Computed values

low-density amorphous InGaZnO4 (5.53 g/cm³), Ga atom (bonded to 4 O; 3.04 Å from the defect) at an O vacancy (charge +2; the missing O was bonded to 1 Ga and 2 Zn; nearest metals Zn at 2.3 Å, Ga at 2.3 Å, Ga at 3.0 Å, Zn at 3.2 Å and Ga at 3.8 Å) by LAK on r²SCAN geometries (remark: such values missed their lab check; a learned potential made the glass; includes a lasting rearrangement of the glass) => quadrupole coupling C_Q of ⁷¹Ga -12.3 MHz
amorphous InZnO_x (In/Zn = 5/1), In atom (bonded to 4 O; to 5 O without the defect; 2.61 Å from the defect) at an O vacancy (charge +2; the missing O was bonded to 3 In and 1 Zn; nearest metals Zn at 2.5 Å, In at 2.6 Å, In at 2.7 Å, In at 2.7 Å and In at 3.0 Å) by LAK on r²SCAN geometries (remark: such values missed their lab check, which had only other elements; a learned potential made the glass; the sign means little, as η is near 1) => quadrupole coupling C_Q of ¹¹⁵In -436 MHz
Ti substitutional at the Se site of freestanding single-layer 1T-PtSe2 by r²SCAN+rVV10 (remark: depends on the cell's size; the same atoms are lower as another defect; a lower bound, as the guest's own compounds aren't counted; not checked against measurements) => formation energy when neutral (Pt-rich, with Ti from hcp Ti) 0.15 eV, formation energy when neutral (Se-rich, with Ti from hcp Ti) 0.68 eV
gaseous [GaI3]2, name: gallium triiodide dimer by r²SCAN-D4//ωB97X-D3(BJ) (remark: not checked against measurements) => adiabatic ionization energy (the cation is rearranged) 8.31 eV, adiabatic electron affinity (the anion is rearranged) 2.86 eV
InGaZnO4 (R3m) with Sc on 25% of the Zn sites (3.1×10²¹ cm⁻³), crystal with Ga and Zn in separate layers, periodic array of neutral dopants, at the undoped r2SCAN lattice, no spin-orbit coupling by LAK on r²SCAN geometries (remark: not checked against measurements) => shift of the conduction band edge on doping (aligned at the host's cores) 0.041 eV, spectral weight kept by the conduction band edge 98 %, share of the conduction band edge on Sc 1.7 %
clean Cu(111), reaction [C2H3O2]* + Ru(EtCp)2 → EtCp* + [C2H3O2]Ru(EtCp)* (Ru(EtCp)2 = bis(ethylcyclopentadienyl)ruthenium) at a full inhibitor layer of acetic acid (bound by AcOH → C2H3O2* + ½ H2; 6.7 per nm²), lateral cell area 1.48 nm², under 10 Pa of gas by transition-state theory on r²SCAN+rVV10 (remark: not checked against measurements; a surface atom is drawn up, over an unknown barrier; from a constrained structure, not a true saddle; the final products' energy is unknown; with estimated vibrations) => log10 of the net rate per site in s⁻¹, ignoring competing reactions (150 °C) -48.9, log10 of the net rate per site in s⁻¹, ignoring competing reactions (250 °C) -39.7, log10 of the net rate per site in s⁻¹, ignoring competing reactions (350 °C) -33.4
aqueous-phase Si–N bond breaking by HF in silicon nitride modeled by the SiF3-NHSiH3 cluster, associative pathway, 3 additional explicit waters, etchant concentration 1 mol/L by PBE0-D3(BJ)/SMD//B3LYP-D4 (remark: this method missed its lab check; the change with temperature is unreliable; ωB97M-V's Si-N barriers are far below those from measured etch rates) => log10 of the Eyring rate per bond in s⁻¹ (80 °C, 1 mol/L of etchant) 6.4
Si3N4/Si(001), Si atom (bonded to 1 O at 1.61 Å and 3 N at 1.67 to 1.77 Å; bonded to the added O; 1.7 Å into the amorphous Si3N4 from the interface) at an N dangling bond (backed by two Si) with O in place of the N (charge 0; 0.6 Å into the amorphous Si3N4 from the interface) in a stack by r²SCAN ΔSCF on HSE06 geometries (remark: atoms' shifts narrowly missed their lab check; one small model of the interface; the frozen core made Si's shifts 12% too large in test molecules) => core-level Si 2p binding-energy shift (relative to the same atom without the defect) 0.38 eV
Σ5 (210)[001] symmetric tilt GB in CsCl-type RuAl with Si on Al sites, boundary loaded with 0.84 solute atoms per nm² by RPBE (remark: not checked against measurements) => segregation energy from the same sort of site in bulk RuAl (negative if bound) (most stable site) -0.37 eV
AlH(CH3)Cl* → AlHCl* + CH3* on Al/Ir-terminated IrAl(110) by RPBE//rev-vdW-DF2 (remark: this method puts whole depositions too far uphill; a bond is so stretched that an adsorbate may be little more than its pieces) => reaction energy (each species adsorbed separately) 0.06 eV
W(110)/a-Al2O3/W(110) (+6.2 O/nm²), O atom (bonded to 1 Al at 1.80 Å and 2 W at 2.04 to 2.05 Å; 1.7 Å into the amorphous Al2O3 from the electrode's outer plane) in a stack by r²SCAN ΔSCF (remark: atoms' shifts narrowly missed their lab check; one small model of the interface; the stack has a lower, rebuilt form; the shift's zero is unsure by a few tenths of an eV) => core-level O 1s binding-energy shift (relative to the mean line 3 to 5.5 Å from the metal in the amorphous Al2O3) -1.35 eV
NH2/NH-terminated a-Si3N4 (4.3 and 4.3 groups/nm², respectively) following N–H* + MoO2Br2(g) → N–MoO2Br* + HBr(g), reaction MoO2Br* + H2 → MoHOBr(OH)*, cell footprint 1.16 nm² by rev-vdW-DF2//r²SCAN+rVV10 (remark: not checked against measurements; its edge-sharing tetrahedra may be unusually reactive; one patch of a glass that a learned potential made; the precursor's own reaction is doubtful; the slab has a lower form) => reaction energy (from the separated reactants to the adsorbed products) 0.67 eV